Computed values

formula, symmetry, system, functional, total (electronic + ionic) dielectric constant
CaHfGeO5, C2/c, (001) plane strained biaxially by +2%, DFT-PBEsol, 20.4